At the r2SCAN level, orthorhombic SmAsS(001) (space group #62) (top layer SmS, then As) shows a tensile surface stress averaged over directions of 1.1 N/m.
At the r2SCAN with HSE06 band edges level, Al on Zn's site in ZnRh2O4 (space group Fd-3m) (remark: further charges may be stable) shows a transition level above valence band (+1/0) of 2.69 eV and a transition level below conduction band (+1/0) of 0.21 eV.
According to HSE06, monoclinic BiInO3(11-1) (space group #15) (top layer O, then BiO, from the bulk band edges) has an ionization energy of 7.5 eV.
At the r2SCAN level, a random substitutional alloy of Bi2O2Te0.75Se0.25 (space group #139) shows a mixing energy of 3.8 meV/atom, an interaction parameter of 0.100 eV per shared site, a density of 9.32 g/cm³ and a volume above Vegard's law of 1.2 %.
At the r2SCAN level, monoclinic LaMg2Ni2(010) (space group #12) (top layer LaMg2Ni2, then LaMg2Ni2) shows an outer atoms move out from slab middle (Ni) of -0.18 Å, an outer atoms move out from slab middle (Mg) of 0.02 Å and an outer atoms move out from slab middle (La) of -0.12 Å.
According to r2SCAN with HSE06 band edges, a N vacancy in tetragonal Sr3BN3 (space group #123) (1c position, (x, y, z) = (0.5, 0.5, 0)) (remark: further charges may be stable) has a zero phonon line (hole capture at charge +1) of 0.91 eV, a relaxation energy (hole capture at charge +1) of 0.40 eV, a mean phonon energy (hole capture at charge +1) of 40 meV, a lower bound on the Huang Rhys factor (hole capture at charge +1) of 9.9, a classical barrier to nonradiative capture (hole capture at charge +1) of 0.16 eV and an emission peak if radiative (hole capture at charge +1) of 0.51 eV.
At the r2SCAN with HSE06 band edges level, substitutional N on the O site in triclinic BiNbO4 (space group #2) (Wyckoff position 2i (0.42, 0.45, 0.23)) shows an emission width at 300 K (electron capture at charge 0) of 0.58 eV.
According to HSE06, triclinic MgFeSn2O6(1-11) (space group #1) (top layer O, then 2 O, from the bulk band edges) has an electron affinity of 4.5 eV.
According to r2SCAN with HSE06 band edges, substitutional Al on the Zr site in triclinic Pb4Zr3TiO12 (space group #1) (Wyckoff 1a (0.14, 0.69, 0.37), at the chemical potential limit that most favors the defect) (remark: further charges may be stable) has a formation energy with Fermi level in mid gap of -0.03 eV.
At the r2SCAN level, tetragonal PdF2(102) (top layer F, then Pd, from the bulk band edges) shows an ionization energy of 6.8 eV.
According to r2SCAN, a dilute Bi impurity in cubic HfRh (space group #221) (remark: it replaces Hf) has a heat of solution at saturation of 1.26 eV and a change of volume of 9.8 Å³ per solute atom.
At the r2SCAN+rVV10 with HSE06 band edges level, substitutional O on the S site in hexagonal CdS (space group #186) (Wyckoff 2a (0, 0, 0.13), at the chemical potential limit that most favors the defect) shows a formation energy with Fermi level at valence band top (charge +2) of 1.20 eV, a formation energy with Fermi level at valence band top (charge 0) of 0.50 eV and a formation energy with Fermi level at valence band top (charge -1) of 3.42 eV.
At the r2SCAN+U level, a random substitutional alloy of CaxY1−xVO3 (x = 0.375) (space group #62) shows a mean nearest neighbour distances (Ca–O) of 2.49 Å and a mean nearest neighbour distances (Y–O) of 2.42 Å.
According to r2SCAN with HSE06 band edges, substitutional Mg on the Al site in 2H delafossite CuAlO2 (under the most favorable growth conditions for the defect) (remark: further charges may be stable) has a formation energy with Fermi level in mid gap of -0.43 eV.
At the r2SCAN with HSE06 band edges level, substitutional Mg on the Ga site in CuAu-ordered Ga0.5Al0.5As (space group #115) (under the most favorable growth conditions for the defect) shows a formation energy with Fermi level at valence band top (charge 0) of 1.16 eV and a formation energy with Fermi level at valence band top (charge -1) of 1.20 eV.
According to HSE06, P on the In site in tetragonal ordered In0.5Al0.5P (space group #115) has a transition level above valence band (-1/-2) of 2.19 eV and a transition level below conduction band (-1/-2) of 0.08 eV.
At the r2SCAN with HSE06 band edges level, Nb on W's site in Rb2WO4 (space group C2/m) (remark: further charges may be stable) shows an emission width at 300 K (electron capture at charge 0) of 0.57 eV.
According to r2SCAN, double perovskite Sr2NiReO6(101) (top layer half a layer of Ni, then O) has a moment within spheres of topmost atoms (Ni) of 1.11 μB and a moment within spheres of topmost atoms (Re) of 0.27 μB.
According to r2SCAN+rVV10 with HSE06 band edges, interstitial H in shcherbinaite (V2O5) has a transition level above valence band (+1/0) of 2.44 eV and a transition level below conduction band (+1/0) of 0.82 eV.
According to r2SCAN+rVV10 with HSE06 band edges, a Cd vacancy in monoclinic AgCdAlTe3 (space group #8) (remark: further charges may be stable) has a unpaired electrons (charge -1) of 1 and a unpaired electrons (charge -2) of 0.00.
According to HSE06, the (121) surface of GdScS3 (space group Pnma) (ending in S over 2 S, S and S, from the bulk band edges) has an electron affinity of 3.9 eV.
At the r2SCAN+rVV10 with HSE06 band edges level, a Se vacancy in trigonal ordered MgTe0.8Se0.2 (space group #156) (Wyckoff 1b, x = 1/3, y = 2/3, z = 0.02, at the chemical potential limit most favourable to the defect) shows a formation energy with Fermi level at valence band top (charge +2) of -1.61 eV, a formation energy with Fermi level at valence band top (charge +1) of 0.11 eV, a formation energy with Fermi level at valence band top (charge 0) of 1.46 eV, a formation energy with Fermi level at valence band top (charge -1) of 4.30 eV and a formation energy with Fermi level at valence band top (charge -2) of 7.49 eV.
At the HSE06 level, a B vacancy in c-BAs (remark: another spin is within 0.1 eV) shows a net spin moment (charge -1) of 2 μB.
According to r2SCAN+rVV10, monoclinic In2Sn2S3(221) (space group #15) (top layer half a layer of In4Sn4S2, then S) has a tensile surface stress averaged over directions of -0.2 N/m.